Calculations on interstitial O paired with W substituting for Cu in cubic copper in Fm-3m (cell with 108 lattice sites, defect–defect distance 1.89 Å, 3 bridging host atoms, O 3-fold coordinated to Cu) with r2SCAN meta-GGA yield a nearest O–Cu separation of 1.87 angstrom.